First-principles data

the reaction Mo(PhEt)* + O* → Mo(cyclo[C(CHCH3)CHCHCHCHCH])* + OH* on Mo(321), PhEt: ethylbenzene; r2SCAN+rVV10//rev-vdW-DF2 (remark: the same calculation in rev-vdW-DF2 missed its lab check); reaction barrier referenced to the separately adsorbed reactants 1.75 eV
interstitial Mo in amorphous Nb₂O₅, charge +6, Fermi level at mid-gap, mean over cells' lowest sites; HSE06 on r2SCAN geometries (remark: not checked against measurements; a learned potential made the glass); solution energy with a gas-phase Mo atom as reference -11.35 eV
non-crystalline In–Ga–Zn oxide with [In]:[Ga]:[Zn] = 2:1:1, O atom (bonded to 1 In, 1 Ga and 2 Zn at 1.87 to 2.13 Å), defect-free, quenched sample 6; r2SCAN with semicore states (remark: such values missed their lab check; a learned potential made the glass); C_Q(¹⁷O) 2.57 MHz
NiAl [Pm-3m], free-standing 1.29 nm diameter [100] nanowire, 32 atoms per repeat, as Al16Ni16, 300 K, current along the wire; r²SCAN (remark: not checked against measurements); conductance in the ballistic limit (Fermi energy shifted by -0.2 eV) 16.8 G₀; conductance in the ballistic limit (Fermi energy shifted by -0.1 eV) 16.7 G₀; conductance in the ballistic limit (Fermi energy shifted by +0.1 eV) 13.5 G₀; conductance in the ballistic limit (Fermi energy shifted by +0.2 eV) 13.7 G₀
amorphous Si₃N₄ with 4.3 NH₂ and 4.3 NH per 100 Å² of surface, reaction N-[C3H7Cl2Si]* + Ru(EtCp)2 → N-Ru(EtCp)* + [C3H7Cl2Si]EtCp (Ru(EtCp)2 = bis(ethylcyclopentadienyl)ruthenium) at a full inhibitor layer of trichloro(propyl)silane (bound by Si(nPr)Cl3 + H* → SiC3H7Cl2* + HCl; 2.6 per nm²), 1.16 nm² cell; r2SCAN+rVV10 (remark: not checked against measurements; from a constrained structure, not a true saddle; its edge-sharing tetrahedra may be unusually reactive; one patch of a glass that a learned potential made; the slab has a lower form); transition-state energy relative to the separated reactants 5.44 eV; barrier height measured from the adsorbed state 6.29 eV
Pd₂Al₃ [P-3m1], aluminum vacancy defect (v(Al)); PBEsol + transition-state theory with r2SCAN vibrations (remark: the same calculation in r2SCAN missed its lab check on diffusion in compounds); log10 of the defect diffusion coefficient along the c axis in cm²/s at 300 °C -9.9
rutile-phase TiO₂ containing 2 In and 1 Mo in place of Ti atoms per 8 formula units, lowest arrangement found, stress-free, space group Imm2, the ideal rutile cell's axes a ≤ b; r2SCAN+rVV10 (remark: not checked against measurements); unit-cell edge length a 4.704 Å; cell length b 4.704 Å; c 3.065 Å; formula-unit volume 33.87 Å3; maximum angular distortion of the unit cell from 90° 2.9 degrees
low-density non-crystalline InGaZnO₄ (mass density 4.75 g/cm³), Zn atom (bonded to 4 O at 1.89 to 2.19 Å), defect-free, quenched sample 3; HSE06 on r2SCAN geometries (remark: such values missed their lab check; a learned potential made the glass); ⁶⁷Zn quadrupolar coupling constant C_Q 38.7 MHz
methyl-terminated amorphous SiO₂ with residual OH (2.8 Si-CH₃ and 1.4 OH per nm²), a model of SiOCH, reaction [C2H3O2]* + RuCp2 → C5H5* + [C2H3O2]Ru(C5H5) (RuCp2 = bis(cyclopentadienyl)ruthenium) at a full inhibitor layer of acetic acid (bound by AcOH + OH* → C2H3O2* + H2O; 0.7 per nm²), 1.45 nm² cell; HSE06-D3(BJ)//r2SCAN+rVV10 (remark: not checked against measurements; one patch of a glass that a learned potential made; the by-product is still bonded; the slab may have a lower form); energy change on going from the separated reactants to an intermediate that retains the by-product 2.22 eV
gaseous MoO2I, name: iododioxomolybdenum; ωB97X-D3(BJ); zero-point vibrational energy (ZPVE) 0.184 eV
dissociation of an isolated CH₃CHF₂ molecule into CH₃CHF and F⁻ upon capture of a free electron, parent molecule: 1,1-difluoroethane; CCSD(T)//ωB97X-D3(BJ) (remark: not checked against measurements); thermodynamic threshold energy at 0 K 1.83 eV
monoclinic ZrO2 [P21/c], Ge on Zr's site next to a vacancy of O, charge -2, on the O site with 3 Zr at 2.05 to 2.16 Å, atom: Ge with 2 O at 1.96 to 1.98 Å, part of the defect; PBEsol ΔSCF on r2SCAN geometries (remark: such values missed their lab check); Ge 2p core-level shift with respect to Ge_Zr in the 0 charge state -2.87 eV
RuO2 adsorbed on Ru(10-15); rev-vdW-DF2; shortest bond from adsorbate Ru to surface Ru 2.57 Å; minimum adsorbate–surface O–Ru distance 1.99 Å; maximum Ru-O bond length within the adsorbate 1.96 Å
CuAu-I GaAlAs₂, arsenic-site germanium (Ge(As)), an ordered alloy, with the pure elements as reservoirs; HSE (remark: not checked against measurements); formation energy with the Fermi level at midgap 1.42 eV; favored charge state for the Fermi level at the gap center -1 e; defect formation energy at the valence band maximum (q = 0) 2.08 eV; defect formation energy at the valence band maximum (q = -1) 2.34 eV
isolated neutral Hg–Pb diatomic system, lowest electronic state found, relative to the separate atoms; scalar-relativistic LDA (remark: not checked against measurements); interaction energy ΔE_int at 1 Å 410.6 eV; interaction energy ΔE_int at 1.1 Å 264.3 eV
dissociation of gaseous TeOBr₂⁺ into TeOBr and Br⁺; ωB97M-V//ωB97X-D3(BJ) (remark: not checked against measurements); dissociation energy (T = 0 K) 3.75 eV
the aqueous cleavage of the Si-N bond of Si(NH2)2-NH in the ring Si(NH2)2NH(SiH2NH) (a cluster model of silicon nitride) by H3PO4, 3 further explicit waters, etchant at 1 mol/L, associative path; PBE0-D3(BJ)/SMD//B3LYP-D4 (remark: this method missed its lab check; ωB97M-V's Si-N barriers are far below those from measured etch rates); Gibbs free energy of activation ΔG‡ at 25 °C for the greatest climb from the reactants or any previously reached minimum 18.6 kJ mol⁻¹; log10 of the Eyring rate constant per bond (s⁻¹) at 25 °C and 1 M etchant 9.5
solid Ga(PEt3)Cl3, molecular crystal, space group P21/c, 4 formula units per primitive cell; PBE0-D4//rev-vdW-DF2 (remark: the same calculation in rev-vdW-DF2 missed its lab check on differences between like compounds); sublimation energy at 0 K without ZPE 119.6 kJ mol⁻¹; ΔH_sub(298 K) estimated as ΔE_static − 2RT 114.7 kJ mol⁻¹; ΔE_disp (D4 part of the static sublimation energy) 91.6 kJ mol⁻¹
breakup of the free negative ion AlF₂I⁻ into AlF₂⁻ and I fragments; ωB97M-V//ωB97X-D3(BJ) (remark: not checked against measurements); dissociation energy (T = 0 K) 2.57 eV
otherwise H-covered 4H-SiC(000-1), reaction SiCl2(g) → SiCl2* (addition to dangling bonds; the Si atom bridges the two sites) at two neighbouring top atoms (bare C and bare C), 0.98 nm² cell; r2SCAN+rVV10 (remark: not checked against measurements); energy of reaction, from isolated reactants to product -4.05 eV
gaseous RuOCl, name: chlorooxoruthenium; PBE0-D3(BJ)//ωB97X-D3(BJ) (remark: not checked against measurements); anion VDE 2.99 eV
Pb₂ZrTiO₆ [R3m], titanium-site phosphorus (P(Ti)), in the growth that favours it most, with chemical potentials relative to the elements of -3.52 eV for P and -5.26 eV for Ti; r2SCAN with HSE06 band edges (remark: not checked against measurements); defect formation energy at the valence band maximum (q = +1) 1.21 eV; defect formation energy at the valence band maximum (q = 0) 4.26 eV; defect formation energy at the valence band maximum (q = -1) 6.94 eV; formation energy with the Fermi level at midgap 3.15 eV
Si, gallium at an interstitial site (Gaᵢ), in its lowest form at each charge; HSE; formation energy change ΔE_form at the VBM for defect charge +1 and a -1.5% hydrostatic change in cell volume 139 meV; formation energy change ΔE_form at the VBM for defect charge +1 and a +1.5% hydrostatic change in cell volume -135 meV; change in defect formation energy at -2% biaxial strain in the (001) plane for charge state +1, with the Fermi level at the VBM 316 meV; change in defect formation energy at +2% biaxial strain in the (001) plane for charge state +1, with the Fermi level at the VBM -70 meV; strain-induced shift in formation energy for charge state q = +1 with E_F at the valence band maximum, uniaxial stress along [110], ε = -1% 125 meV; strain-induced shift in formation energy for charge state q = +1 with E_F at the valence band maximum, uniaxial stress along [110], ε = +1% -17 meV
non-crystalline In–Ga–Zn oxide with [In]:[Ga]:[Zn] = 1:3:2, O atom (bonded to 2 Ga and 1 Zn; 3.17 Å from the defect) at an O vacancy holding one H (charge +1; as H on metal; the missing O was bonded to 2 Ga and 1 Zn; nearest metals Ga at 1.9 Å, Zn at 1.9 Å, Ga at 2.4 Å, Ga at 3.7 Å and Zn at 3.9 Å); LAK on r2SCAN geometries (remark: such values missed their lab check; a learned potential made the glass); C_Q(¹⁷O) 4.38 MHz
single Sn_Rh defect on a site 4.5 Å under the stepped (211) surface of Rh; r2SCAN+rVV10 on rescaled rev-vdW-DF2 geometries (remark: the same calculation in rev-vdW-DF2 missed its lab check on pure metals; the slab may have a lower magnetic state); substitution energy E_sub (Sn from solid α-Sn, Rh to solid Rh) -0.49 eV
the reaction MoO2(NH3)Cl2* → MoO2Cl2* + NH3* on Mo/N-terminated β-Mo2N(001); r2SCAN+rVV10//rev-vdW-DF2 (remark: this method puts whole depositions too far uphill; the program warned about an electronic state); ΔE of reaction with adsorbates at infinite separation -0.11 eV
amorphous In-Ga-O with In:Ga = 1:2, Ga atom (bonded to 5 O; 3.73 Å from the defect) at interstitial H (charge -1; as a hydroxyl; nearest metals Ga at 2.4 Å, In at 2.5 Å, In at 2.8 Å, Ga at 2.9 Å and Ga at 3.0 Å); HSE06 on r2SCAN geometries (remark: such values missed their lab check; a learned potential made the glass; it may ionize in a larger cell; metals trap two of the electrons, and in HSE06 such forms are almost never as stable as charge +1); ⁷¹Ga C_Q 8.7 MHz
MgO, boron–vacancy defect pair (B(Mg)–v(Mg)), in its lowest form at each charge; HSE (remark: the supercell may bias an open shell's anisotropy; not checked against measurements); Fermi level above E_V at which the stable charge state changes between +1 and 0, for a hydrostatic volume change of -1.5% 0.489 eV; Fermi level above E_V at which the stable charge state changes between +1 and 0, for a hydrostatic volume change of +1.5% 0.608 eV; thermodynamic transition level +1/0 above the valence band edge for -2% biaxial strain on (001), in the most stable defect orientation 0.432 eV; (+1/0) charge transition level above the VBM at -1% strain under uniaxial stress along [110], most favorable defect orientation 0.497 eV; (+1/0) charge transition level above the VBM at +1% strain under uniaxial stress along [110], most favorable defect orientation 0.549 eV
CH₃CH₂CH₂CH₃/Ir(211) adsorption system; rev-vdW-DF2 (remark: this method missed its lab check); chemisorption or physisorption energy (negative if bound) -0.68 eV; formation energy relative to CH₄(g) and H₂(g) 1.27 eV
CH₃Cl adsorbed on the Al-terminated Al₃Ta(110) surface; detailed balance with unit sticking on r2SCAN+rVV10//rev-vdW-DF2 (remark: the same calculation in rev-vdW-DF2 missed its lab check on binding energies); log10(k_des/s⁻¹) at 200 °C 11.2; log10(k_des/s⁻¹) at 300 °C 11.7; log10(k_des/s⁻¹) at 400 °C 12.0
Hf₅NiSb₃ [P6₃/mcm], r2SCAN structure; GGA-PBEsol; Fermi velocity averaged over the Fermi surface 3.78 ×10⁵ m/s
interstitial H near the interface of orthorhombic Hf0.5Zr0.5O2(100) on amorphous SiO2, 1.4 Å into the amorphous SiO2 from interface 2, bonded to 1 O at charge +1, bonded to 1 Hf + 1 Zr at charge -1, Fermi level at the VBM of orthorhombic Hf0.5Zr0.5O2, against H2 molecules; HISS (remark: one site in one model; not checked against measurements); ΔE_f, charge state +1 -4.68 eV